Simulation summary

When the point defect Al_i in beta-Si3N4 (P63/m, no. 176) (direction-averaged, defect charge +3, carrier-phonon scattering not included) is calculated with HSE06 (partly with r²SCAN force constants) + T-matrix and Boltzmann transport (remark: the same calculation in r2SCAN missed its lab check on dopants that give free carriers; the defect's scattering is probably a little low; this method makes the pure crystal's conductivity far too high; a defect's relative effect may be much too large), the threshold defect concentration (lowering the lattice thermal conductivity at 300 K by 10%) is 8.7e+18 cm⁻³ and the threshold defect concentration (lowering the lattice thermal conductivity at 300 K by 50%) is 1.4e+20 cm⁻³.
When the point defect Ge_C in 3C-SiC (charge state +2, 2 unpaired electrons, free-carrier scattering neglected) is calculated with PBEsol (partly with r²SCAN force constants) + T-matrix and Boltzmann transport (remark: the same calculation in r2SCAN missed its lab check on dopants that give free carriers; the defect's scattering is probably a little low; leaves out scattering by the defect's spin or reorientation; may not be converged in the phonon mesh; rough, as its electronic state depends on the k-points), the threshold defect concentration (lowering the lattice thermal conductivity at 300 K by 10%) is 1.5e+18 cm⁻³ and the threshold defect concentration (lowering the lattice thermal conductivity at 300 K by 50%) is 3.8e+19 cm⁻³.
When the point defect Be_Ge in diamond-cubic Ge (Fd-3m, no. 227) (q = -2, no scattering by free electrons or holes) is calculated with r²SCAN + T-matrix and Boltzmann transport (remark: this method missed its lab check on dopants that give free carriers), the threshold defect concentration (lowering the lattice thermal conductivity at 300 K by 10%) is 3.4e+19 cm⁻³ and the threshold defect concentration (lowering the lattice thermal conductivity at 300 K by 50%) is 5.1e+20 cm⁻³.
When the point defect Fe_In in ZnInGaO4 (R3m, no. 160) (direction-averaged, ordered cell, neutral charge state, unpaired electrons: 5) is calculated with r²SCAN + T-matrix and Boltzmann transport (remark: this method missed its lab check; leaves out scattering by the defect's spin or reorientation; the real, disordered material conducts heat much less well), the threshold defect concentration (lowering the lattice thermal conductivity at 300 K by 10%) is 2.3e+20 cm⁻³.
We ran PBEsol (partly with r²SCAN force constants) + T-matrix and Boltzmann transport on the aluminum monovacancy (V_Al) in zinc blende AlAs (q = -3, no scattering by free electrons or holes) (remark: the same calculation in r2SCAN missed its lab check on dopants that give free carriers; the defect's scattering is probably a little low; the change in the bonds probably reaches beyond the atoms calculated; a lower structure may have been missed; this charge state may not be the stable one) and found that its threshold defect concentration (lowering the lattice thermal conductivity at 300 K by 10%) is 2.5e+18 cm⁻³ and its threshold defect concentration (lowering the lattice thermal conductivity at 300 K by 50%) is 3.8e+19 cm⁻³.
We ran r²SCAN + T-matrix and Boltzmann transport on the point defect Gd_Al in 2H-AlN (neutral defect, directionally averaged) (remark: this method missed its lab check) and found that its threshold defect concentration (lowering the lattice thermal conductivity at 300 K by 10%) is 1.4e+18 cm⁻³ and its threshold defect concentration (lowering the lattice thermal conductivity at 300 K by 50%) is 3.7e+19 cm⁻³.
We ran r²SCAN + T-matrix and Boltzmann transport on the point defect B_i in cubic diamond (C) (neutral charge state with 1 unpaired electron) (remark: this method missed its lab check; leaves out scattering by the defect's spin or reorientation) and found that its threshold defect concentration (lowering the lattice thermal conductivity at 300 K by 10%) is 1.7e+18 cm⁻³ and its threshold defect concentration (lowering the lattice thermal conductivity at 300 K by 50%) is 2.4e+19 cm⁻³.
We ran r²SCAN + T-matrix and Boltzmann transport on the point defect F_Si in diamond cubic Si (defect charge +1, F in a relaxed off-site position, scattering by free carriers excluded) (remark: this method missed its lab check on dopants that give free carriers; rough, as an atom is too loosely held to be harmonic) and found that its threshold defect concentration (lowering the lattice thermal conductivity at 300 K by 10%) is 1e+18 cm⁻³ and its threshold defect concentration (lowering the lattice thermal conductivity at 300 K by 50%) is 2.2e+19 cm⁻³.
We ran r²SCAN + T-matrix and Boltzmann transport on the point defect C_As in zinc blende InAs (F-43m, no. 216) (q = -1, no scattering by free electrons or holes) (remark: this method missed its lab check on dopants that give free carriers; the defect's scattering is probably a little low; the host's gap nearly or wholly closes in this functional) and found that its threshold defect concentration (lowering the lattice thermal conductivity at 300 K by 10%) is 2.6e+19 cm⁻³ and its threshold defect concentration (lowering the lattice thermal conductivity at 300 K by 50%) is 4.3e+20 cm⁻³.
When Zn substituting for B in c-boron nitride (charge +1, 2 unpaired electrons, no free-carrier scattering) is calculated with HSE06 (partly with r²SCAN force constants) + T-matrix and Boltzmann transport (remark: the same calculation in r2SCAN missed its lab check on dopants that give free carriers; the defect's scattering is probably a little low; leaves out scattering by the defect's spin or reorientation; rough, as its spin state depends on the k-points), the threshold defect concentration (lowering the lattice thermal conductivity at 300 K by 10%) is 2.3e+18 cm⁻³ and the threshold defect concentration (lowering the lattice thermal conductivity at 300 K by 50%) is 4.5e+19 cm⁻³.
When the point defect B_i in zinc blende GeSi (F-43m, no. 216) (ordered structure, +1 charge state, electron-phonon scattering neglected) is calculated with PBEsol (partly with r²SCAN force constants) + T-matrix and Boltzmann transport (remark: the same calculation in r2SCAN missed its lab check on dopants that give free carriers; from a small supercell, whose images affect the defect strongly; the real, disordered material conducts heat much less well), the threshold defect concentration (lowering the lattice thermal conductivity at 300 K by 10%) is 1.3e+19 cm⁻³ and the threshold defect concentration (lowering the lattice thermal conductivity at 300 K by 50%) is 2.6e+20 cm⁻³.
We ran PBEsol (partly with r²SCAN force constants) + T-matrix and Boltzmann transport on Cl on O's site in MgO (Fm-3m) (charge +1, no free-carrier scattering) (remark: the same calculation in r2SCAN missed its lab check on dopants that give free carriers; the defect's scattering is probably a little low) and found that its threshold defect concentration (lowering the lattice thermal conductivity at 300 K by 10%) is 3.6e+19 cm⁻³ and its threshold defect concentration (lowering the lattice thermal conductivity at 300 K by 50%) is 7.5e+20 cm⁻³.
When the nitrogen monovacancy (V_N) in wurtzite GaN (direction-averaged, defect charge +1, carrier-phonon scattering not included) is calculated with PBEsol (partly with r²SCAN force constants) + T-matrix and Boltzmann transport (remark: the same calculation in r2SCAN missed its lab check on dopants that give free carriers; the defect's scattering is probably a little low; a lower structure may have been missed; this charge state may not be the stable one), the threshold defect concentration (lowering the lattice thermal conductivity at 300 K by 10%) is 3.2e+18 cm⁻³ and the threshold defect concentration (lowering the lattice thermal conductivity at 300 K by 50%) is 5.5e+19 cm⁻³.
When the beryllium monovacancy (V_Be) in wurtzite BeO (P63mc, no. 186) (direction-averaged, defect charge -2, carrier-phonon scattering not included) is calculated with PBEsol (partly with r²SCAN force constants) + T-matrix and Boltzmann transport (remark: the same calculation in r2SCAN missed its lab check on dopants that give free carriers; the defect's scattering is probably a little low; a lower structure may have been missed; this charge state may not be the stable one), the threshold defect concentration (lowering the lattice thermal conductivity at 300 K by 10%) is 8.8e+18 cm⁻³ and the threshold defect concentration (lowering the lattice thermal conductivity at 300 K by 50%) is 1.1e+20 cm⁻³.
When Mg on Al's site in AlSb (F-43m) (charge -1, no free-carrier scattering) is calculated with r²SCAN + T-matrix and Boltzmann transport (remark: this method missed its lab check on dopants that give free carriers; the defect's scattering is probably a little low), the threshold defect concentration (lowering the lattice thermal conductivity at 300 K by 10%) is 9.8e+18 cm⁻³ and the threshold defect concentration (lowering the lattice thermal conductivity at 300 K by 50%) is 1.4e+20 cm⁻³.
We ran r²SCAN + T-matrix and Boltzmann transport on the oxygen monovacancy (V_O) in monoclinic Ga2O3 (orientation-averaged, oxygen site of coordination number 4, charge state +2, phonon scattering by carriers ignored) (remark: this method missed its lab check on dopants that give free carriers; the defect's scattering is probably a little low; a lower structure may have been missed; this charge state may not be the stable one) and found that its threshold defect concentration (lowering the lattice thermal conductivity at 300 K by 10%) is 4.3e+19 cm⁻³ and its threshold defect concentration (lowering the lattice thermal conductivity at 300 K by 50%) is 7e+20 cm⁻³.
We ran HSE06 (partly with r²SCAN force constants) + T-matrix and Boltzmann transport on the point defect B_As in ZB GaAs (q = -2, no scattering by free electrons or holes) (remark: the same calculation in r2SCAN missed its lab check on dopants that give free carriers; the defect's scattering is probably a little low) and found that its threshold defect concentration (lowering the lattice thermal conductivity at 300 K by 10%) is 2.4e+19 cm⁻³ and its threshold defect concentration (lowering the lattice thermal conductivity at 300 K by 50%) is 4.6e+20 cm⁻³.
When Ag on In's site in bixbyite In2O3 (Ia-3) (C2-symmetric In site, neutral) is calculated with PBEsol (partly with r²SCAN force constants) + T-matrix and Boltzmann transport (remark: the same calculation in r2SCAN missed its lab check; the change in the bonds probably reaches beyond the atoms calculated), the threshold defect concentration (lowering the lattice thermal conductivity at 300 K by 10%) is 2.2e+20 cm⁻³.
When the point defect Na_i in zinc blende BP (F-43m, no. 216) (q = +1, no scattering by free electrons or holes) is calculated with r²SCAN + T-matrix and Boltzmann transport (remark: this method missed its lab check on dopants that give free carriers), the threshold defect concentration (lowering the lattice thermal conductivity at 300 K by 10%) is 7.3e+18 cm⁻³ and the threshold defect concentration (lowering the lattice thermal conductivity at 300 K by 50%) is 1.1e+20 cm⁻³.
When the point defect Sb_Al in alpha-Al2O3 (R-3c, no. 167) (direction-averaged, defect charge +2, carrier-phonon scattering not included) is calculated with r²SCAN + T-matrix and Boltzmann transport (remark: this method missed its lab check on dopants that give free carriers; the defect's scattering is probably a little low), the threshold defect concentration (lowering the lattice thermal conductivity at 300 K by 10%) is 2.3e+19 cm⁻³ and the threshold defect concentration (lowering the lattice thermal conductivity at 300 K by 50%) is 3.8e+20 cm⁻³.
We ran PBEsol (partly with r²SCAN force constants) + T-matrix and Boltzmann transport on C on Hf's site in monoclinic HfO2 (P21/c) (charge -4, C relaxed off the site, like an interstitial beside a vacancy, no free-carrier scattering, averaged over directions) (remark: the same calculation in r2SCAN missed its lab check on dopants that give free carriers; the defect's scattering is probably a little low; the host's anharmonic force constants fit less well than usual) and found that its threshold defect concentration (lowering the lattice thermal conductivity at 300 K by 10%) is 1.5e+19 cm⁻³ and its threshold defect concentration (lowering the lattice thermal conductivity at 300 K by 50%) is 2.1e+20 cm⁻³.
When the point defect As_Ga in zinc blende GaP (neutral charge state) is calculated with HSE06 (partly with r²SCAN force constants) + T-matrix and Boltzmann transport (remark: the same calculation in r2SCAN missed its lab check; from a small supercell, whose images affect the defect strongly; the force constants are rough), the threshold defect concentration (lowering the lattice thermal conductivity at 300 K by 10%) is 3.1e+17 cm⁻³ and the threshold defect concentration (lowering the lattice thermal conductivity at 300 K by 50%) is 9.7e+18 cm⁻³.
When the point defect N_O in argutite (GeO2) (uncharged defect with 1 unpaired spin, mean over directions) is calculated with PBEsol (partly with r²SCAN force constants) + T-matrix and Boltzmann transport (remark: the same calculation in r2SCAN missed its lab check; leaves out scattering by the defect's spin or reorientation), the threshold defect concentration (lowering the lattice thermal conductivity at 300 K by 10%) is 3.4e+20 cm⁻³.
We ran PBEsol (partly with r²SCAN force constants) + T-matrix and Boltzmann transport on the oxygen monovacancy (V_O) in cassiterite (SnO2) (neutral defect, directionally averaged) (remark: the same calculation in r2SCAN missed its lab check; a lower structure may have been missed; this charge state may not be the stable one) and found that its threshold defect concentration (lowering the lattice thermal conductivity at 300 K by 10%) is 8.6e+18 cm⁻³ and its threshold defect concentration (lowering the lattice thermal conductivity at 300 K by 50%) is 1.5e+20 cm⁻³.